{"formula": "antipolar orthorhombic (Pbca) ZrO2 with In on 12.5% of the cation sites and Nb on 12.5% of the cation sites", "case": "stress-free, one quasi-random Zr24In4Nb4O64 cell", "xc": "r²SCAN+rVV10", "effective number of nearest neighbors of O": 3.4, "average bond length lav of O [Å]": 2.134}
{"formula": "gas-phase dissociative ionization e⁻ + B(NHMe)3 → B(NHMe)2⁺ + NHMe + 2 e⁻", "xc": "r²SCAN-D4//ωB97X-D3(BJ)", "remark": "not checked against measurements", "thermochemical onset at 0 K [eV]": 10.20}